{"compound": "Cu3CoNi2P3", "space_group": "Amm2", "method": "PET-OMat-S (machine-learned potential)", "remark": "without LO-TO splitting", "top optical phonon [cm-1]": 374}
{"compound": "SrHfO3", "space_group": "Amm2", "system": "at 10 GPa", "method": "DFT (PBEsol)", "volume [Å³/atom]": 13.2}
{"compound": "Sr2RuNbO6", "space_group": "C2/m", "system": "(001) biaxial strain, ε = +1.6%", "method": "DFT (PBEsol)", "net moment [μB/atom]": 0.10}
{"compound": "Mo2SSeTe2", "space_group": "P3m1", "system": "(0001) biaxial strain, ε = +2%", "method": "rev-vdW-DF2", "energy relative to the unstrained cell [meV/atom]": 10.30, "mean in-plane stress, positive in tension [GPa]": 3.502}
{"compound": "CdZn3O4", "system": "atomically thin sheet", "method": "DFT (PBEsol)", "mean distance to the nearest neighbour [Å]": 1.981, "height between the outermost atoms [Å]": 1.245, "lattice constant a [Å]": 4.084, "lattice constant b [Å]": 7.566, "mean distance from the Zn site to its 4 nearest neighbours [Å]": 2.027}
{"compound": "Ba3PbNb2O9", "space_group": "P6_3/mmc", "method": "DFT (PBEsol)", "lattice constant a [Å]": 5.966, "lattice constant c [Å]": 16.10, "density [g/cm³]": 6.352, "mean distance to the nearest neighbour [Å]": 2.153, "shortest distance from O to its first shell of neighbours [Å]": 1.877, "longest distance from O to its first shell of neighbours [Å]": 2.149}
{"compound": "Cr3Si-type Nb3Sb", "system": "+1.6% biaxial (001) strain at constant perpendicular cell length", "method": "SevenNet-l3i5 (machine-learned potential)", "energy relative to the unstrained cell [meV/atom]": 11.43, "mean in-plane stress, positive in tension [GPa]": 5.851}
{"compound": "Pb2LaNbO6", "space_group": "C2/m", "system": "-0.5% biaxial strain in the (010) plane", "method": "DFT (PBE)", "volume [Å³/atom]": 15.8}